outward diffusion of N at the Mo/Si-terminated tetragonal MoSi2(110) surface, the most weakly bound atom of an adsorbed layer of 5.6 N atoms/nm² (3 per cell), with the others left on the surface, from its most stable site up to 2.15 Å deep to that on the surface by rev-vdW-DF2 (remark: not checked against measurements; metastable, as a structure with another adatom moved lies lower; the saddle leads to a state with another adatom moved; not the effective barrier, as the route passes a lower minimum that would trap the atom) → energy of the saddle point relative to the starting site, without zero-point energy 0.05 eV